Within r2SCAN, Bi$_{2}$OF$_{4}$ (space group C2/c) is found to have a G-modulus of 29 GPa and a Young's modulus of 73 GPa. ScCu$_{4}$Sn (space group I$\bar{4}$m2) (spin-unpolarized) was studied in r2SCAN, where its mass per unit volume equals 7.91 g/cm3, its energy of cohesion equals 4.01 eV/atom and its density of states at the Fermi level equals 0.436 per eV per atom. mercurous tungstate (space group C2/c) was studied in DD-r2SCANH with spin-orbit coupling, where its DD-r2SCANH minimum direct gap minus fundamental gap equals 0.14 eV. A Ge-on-Ac substitution (GeAc) in Ac$_{2}$HgS$_{4}$ (space group I$\bar{4}$2d) was studied in the study of a defect in HSE06 (with r2SCAN's lattice and size correction), where its HSE06 germanium donor ionization energy equals 1.90 eV, its HSE06 acceptor ionisation energy of the defect, measured from the top of the valence band equals 0.90 eV and its depth of the deepest CTL from the closest band edge (HSE06 hybrid functional) equals 0.90 eV.